{"compound": "Ca₂Fe₂Ni₁₅", "space_group": "R3̄m, No. 166", "method": "DFT (r2SCAN)", "incompressibility [GPa]": 151}
{"compound": "Sr₄CdO₅", "space_group": "R3̄m, No. 166", "method": "DFT (r2SCAN)", "incompressibility [GPa]": 102}
{"compound": "Ti₃NbIr₂", "space_group": "P4mm, No. 99", "method": "DFT (r2SCAN)", "incompressibility [GPa]": 204}
{"compound": "La3Pd4P4", "space_group": "Immm", "method": "DFT (r2SCAN)", "incompressibility [GPa]": 116}
{"compound": "BaTbAgTe₃", "space_group": "Cmcm, No. 63", "method": "DFT (r2SCAN)", "incompressibility [GPa]": 38}
{"compound": "cerium monophosphide", "space_group": "Fm3̄m, No. 225", "method": "r2SCAN+rVV10", "incompressibility [GPa]": 66}
{"compound": "Hf4Zr6Ga3Sb3", "space_group": "P-62m", "method": "DFT (r2SCAN)", "incompressibility [GPa]": 121}
{"compound": "Ca₃Pd₂Sn₂", "space_group": "Pbcm, No. 57", "method": "DFT (r2SCAN)", "incompressibility [GPa]": 57}